Calculated properties

We ran RPBE on diffusion of the pair of substitutional Zr and a vacancy on Al sites along the Σ5 (310)[001] symmetric tilt grain boundary in CsCl-type IrAl (remark: not checked against measurements) and found that its ΔE_seg (reference: same defect in bulk IrAl, negative = segregation favored) is -1.86 eV.